{"formula": "Hf2Sn", "sg": "P63/mmc", "xc": "r2SCAN meta-GGA", "resistivity at 300 K [μΩ cm]": 35.6}